Calculated properties

| crystal | system | functional | average Sn–O(carboxyl) bond length [Å] | mean Sn–O(aqua) distance [Å] | number of hydrogen bonds accepted from the solute by outer-shell water molecules | hydrogen-bond number NHB (donor: outer waters, acceptor: solute) |
|---|---|---|---|---|---|---|
| [Sn(C₂H₃O₂)₂(H₂O)₂] (solvent: water) | seesaw, singlet, ligand bound by 2 carboxyl O; ligand, in any protonation state: acetate | B3LYP-D4/C-PCM with 12 explicit outer waters | 2.221 | 2.502 | 3 | 5 |